Sr3LaSbTe3 (space group P4/mmm), start: r²SCAN; GW (G₀W₀@r2SCAN); calculated band gap: 0.61 eV
CaCu2Ga2 (space group I4/mmm); r2SCAN; formation energy: -0.33 eV/atom
Mg2In3N2 (space group I4/mmm); r2SCAN+rVV10; magnetic moment: 0.00 μB/atom
tetragonal Be4Ni2P (space group P4/mmm, tetragonal); r2SCAN; volume: 10.0 Å³/atom